Computed values

When the gas-phase reaction MoOF4 + SiH3NHSiH3 → Mo(N(SiH3)2)(OH)F4 (second reactant: a molecular model of an imide bridge; surface modeled: silicon nitride) is calculated with transition-state theory with Eckart tunneling on PW6B95-D3(BJ)//ωB97X-D3(BJ) (remark: not checked against measurements), the log₁₀ of the second-order rate constant (cm³ molecule⁻¹ s⁻¹) in the infinite-pressure limit at 100 °C is -35.7, the log₁₀ of the second-order rate constant (cm³ molecule⁻¹ s⁻¹) in the infinite-pressure limit at 200 °C is -31.5, the log₁₀ of the second-order rate constant (cm³ molecule⁻¹ s⁻¹) in the infinite-pressure limit at 300 °C is -28.6 and the log₁₀ of the second-order rate constant (cm³ molecule⁻¹ s⁻¹) in the infinite-pressure limit at 400 °C is -26.6. We ran transition-state theory with Eckart tunneling on PW6B95-D3(BJ)//ωB97X-D3(BJ) on the gas-phase reaction HfCl4 + Si(NH2)4 → Hf(NHSi(NH2)3)Cl3 + HCl (second reactant: a molecular model of an amino group; surface modeled: silicon nitride) (remark: not checked against measurements; the pair has a much lower bound form, so the molecule may stay on the site instead; another of the model's groups binds in the highest saddle, which may lie too low; overstated, as the saddle lies below the reactants; the pair may be trapped as a complex) and found that its log₁₀ of the second-order rate constant (cm³ molecule⁻¹ s⁻¹) in the infinite-pressure limit at 100 °C is -13.2, its log₁₀ of the second-order rate constant (cm³ molecule⁻¹ s⁻¹) in the infinite-pressure limit at 200 °C is -13.6, its log₁₀ of the second-order rate constant (cm³ molecule⁻¹ s⁻¹) in the infinite-pressure limit at 300 °C is -13.9 and its log₁₀ of the second-order rate constant (cm³ molecule⁻¹ s⁻¹) in the infinite-pressure limit at 400 °C is -14.0. We ran transition-state theory with Eckart tunneling on r2SCAN-D4//ωB97X-D3(BJ) on the gas-phase reaction Al(CH3CH(CH3)O)(CH3)2 + SiH3NHSiH3 → Al(N(SiH3)2)(CH3)2 + CH3CH(CH3)OH (second reactant: a molecular model of an imide bridge; surface modeled: silicon nitride) (remark: not checked against measurements; overstated, as the saddle lies below the reactants) and found that its log₁₀ of the second-order rate constant (cm³ molecule⁻¹ s⁻¹) in the infinite-pressure limit at 100 °C is -14.5, its log₁₀ of the second-order rate constant (cm³ molecule⁻¹ s⁻¹) in the infinite-pressure limit at 200 °C is -13.5, its log₁₀ of the second-order rate constant (cm³ molecule⁻¹ s⁻¹) in the infinite-pressure limit at 300 °C is -13.4 and its log₁₀ of the second-order rate constant (cm³ molecule⁻¹ s⁻¹) in the infinite-pressure limit at 400 °C is -13.7. We ran transition-state theory with Eckart tunneling on ωB97M-V//ωB97X-D3(BJ) on the gas-phase ligand exchange SiHCl3 + SiH3N(CH3)2 → SiCl3N(CH3)2 + SiH4 (remark: not checked against measurements; part of the path wasn't followed, so the barrier may be higher) and found that its log₁₀ of the second-order rate constant (cm³ molecule⁻¹ s⁻¹) in the infinite-pressure limit at 100 °C is -27.6, its log₁₀ of the second-order rate constant (cm³ molecule⁻¹ s⁻¹) in the infinite-pressure limit at 200 °C is -25.1, its log₁₀ of the second-order rate constant (cm³ molecule⁻¹ s⁻¹) in the infinite-pressure limit at 300 °C is -23.5 and its log₁₀ of the second-order rate constant (cm³ molecule⁻¹ s⁻¹) in the infinite-pressure limit at 400 °C is -22.3. We ran transition-state theory with Eckart tunneling on r2SCAN-D4//ωB97X-D3(BJ) on the bimolecular gas-phase abstraction step CH3 + SiH2Cl2 → CH3Cl + SiH2Cl and found that its log₁₀ of the second-order rate constant (cm³ molecule⁻¹ s⁻¹) in the infinite-pressure limit at 100 °C is -28.8, its log₁₀ of the second-order rate constant (cm³ molecule⁻¹ s⁻¹) in the infinite-pressure limit at 200 °C is -25.2, its log₁₀ of the second-order rate constant (cm³ molecule⁻¹ s⁻¹) in the infinite-pressure limit at 300 °C is -22.8 and its log₁₀ of the second-order rate constant (cm³ molecule⁻¹ s⁻¹) in the infinite-pressure limit at 400 °C is -21.1. When the gas-phase reaction SiCl4 + H2O → SiCl3OH + HCl is calculated with transition-state theory with Eckart tunneling on ωB97M-V//ωB97X-D3(BJ) (remark: this method missed its lab check on rates), the log₁₀ of the second-order rate constant (cm³ molecule⁻¹ s⁻¹) in the infinite-pressure limit at 100 °C is -25.3, the log₁₀ of the second-order rate constant (cm³ molecule⁻¹ s⁻¹) in the infinite-pressure limit at 200 °C is -22.6, the log₁₀ of the second-order rate constant (cm³ molecule⁻¹ s⁻¹) in the infinite-pressure limit at 300 °C is -20.9 and the log₁₀ of the second-order rate constant (cm³ molecule⁻¹ s⁻¹) in the infinite-pressure limit at 400 °C is -19.6. We ran transition-state theory with Eckart tunneling on CCSD(T)//ωB97X-D3(BJ) on the gas-phase reaction In(CH3)3 + CH3OH → In(CH3O)(CH3)2 + CH4 (remark: the same calculation in ωB97M-V missed its lab check on rates; its basis overbinds saddles with such heavy atoms, so the barrier is probably too low) and found that its log₁₀ of the second-order rate constant (cm³ molecule⁻¹ s⁻¹) in the infinite-pressure limit at 100 °C is -18.3, its log₁₀ of the second-order rate constant (cm³ molecule⁻¹ s⁻¹) in the infinite-pressure limit at 200 °C is -17.6, its log₁₀ of the second-order rate constant (cm³ molecule⁻¹ s⁻¹) in the infinite-pressure limit at 300 °C is -17.0 and its log₁₀ of the second-order rate constant (cm³ molecule⁻¹ s⁻¹) in the infinite-pressure limit at 400 °C is -16.6. We ran transition-state theory with Eckart tunneling on PBE0-D3(BJ)//ωB97X-D3(BJ) on the addition reaction CrO2Cl2 + H2 → Cr(OH)2Cl2 in the gas phase (remark: not checked against measurements; needs a change of spin, so may be far slower; may be far slower at low pressure; a path in another spin may be far faster) and found that its log10(k∞/cm³ molecule⁻¹ s⁻¹) at 100 °C on the singlet surface is -27.2, its log10(k∞/cm³ molecule⁻¹ s⁻¹) at 200 °C on the singlet surface is -24.4, its log10(k∞/cm³ molecule⁻¹ s⁻¹) at 300 °C on the singlet surface is -22.4 and its log10(k∞/cm³ molecule⁻¹ s⁻¹) at 400 °C on the singlet surface is -20.9. When the gas-phase ligand exchange SiHCl3 + AlI3 → SiCl3I + AlHI2 is calculated with transition-state theory with Eckart tunneling on PW6B95-D3(BJ)//ωB97X-D3(BJ) (remark: not checked against measurements), the log₁₀ of the second-order rate constant (cm³ molecule⁻¹ s⁻¹) in the infinite-pressure limit at 100 °C is -26.5, the log₁₀ of the second-order rate constant (cm³ molecule⁻¹ s⁻¹) in the infinite-pressure limit at 200 °C is -24.2, the log₁₀ of the second-order rate constant (cm³ molecule⁻¹ s⁻¹) in the infinite-pressure limit at 300 °C is -22.7 and the log₁₀ of the second-order rate constant (cm³ molecule⁻¹ s⁻¹) in the infinite-pressure limit at 400 °C is -21.6. When the gas-phase reaction CoCp(CO)2 + Si(OH)4 → Co(OSi(OH)3)(CO)2 + CpH (second reactant: a molecular model of a silanol, in a model with no Si-H; surface modeled: silica) is calculated with transition-state theory with Eckart tunneling on ωB97M-V//ωB97X-D3(BJ) (remark: not checked against measurements; needs a change of spin, so may be far slower), the common logarithm of the limiting high-pressure second-order rate constant in cm³/(molecule·s) at 100 °C via the triplet pathway is -25.0, the common logarithm of the limiting high-pressure second-order rate constant in cm³/(molecule·s) at 200 °C via the triplet pathway is -22.7, the common logarithm of the limiting high-pressure second-order rate constant in cm³/(molecule·s) at 300 °C via the triplet pathway is -21.2 and the common logarithm of the limiting high-pressure second-order rate constant in cm³/(molecule·s) at 400 °C via the triplet pathway is -20.1. When the metathesis reaction SiH2Cl2 + Zn(C2H5)2 → SiH2ClCH2CH3 + Zn(C2H5)Cl in the gas phase is calculated with transition-state theory with Eckart tunneling on PW6B95-D3(BJ)//ωB97X-D3(BJ) (remark: not checked against measurements), the log₁₀ of the second-order rate constant (cm³ molecule⁻¹ s⁻¹) in the infinite-pressure limit at 100 °C is -25.3, the log₁₀ of the second-order rate constant (cm³ molecule⁻¹ s⁻¹) in the infinite-pressure limit at 200 °C is -23.2, the log₁₀ of the second-order rate constant (cm³ molecule⁻¹ s⁻¹) in the infinite-pressure limit at 300 °C is -21.8 and the log₁₀ of the second-order rate constant (cm³ molecule⁻¹ s⁻¹) in the infinite-pressure limit at 400 °C is -20.8. When the gas-phase reaction HN(CH3)2 + cyclo[OSiH2OSiH2OSiH2OSiH2] → CH3N(CH3)SiH2OSiH2OSiH2OSiH2OH (second reactant: a molecular model of a siloxane ring of four Si; surface modeled: silica) is calculated with transition-state theory with Eckart tunneling on PW6B95-D3(BJ)//ωB97X-D3(BJ) (remark: not checked against measurements), the log₁₀ of the second-order rate constant (cm³ molecule⁻¹ s⁻¹) in the infinite-pressure limit at 100 °C is -28.1, the log₁₀ of the second-order rate constant (cm³ molecule⁻¹ s⁻¹) in the infinite-pressure limit at 200 °C is -25.4, the log₁₀ of the second-order rate constant (cm³ molecule⁻¹ s⁻¹) in the infinite-pressure limit at 300 °C is -23.6 and the log₁₀ of the second-order rate constant (cm³ molecule⁻¹ s⁻¹) in the infinite-pressure limit at 400 °C is -22.2.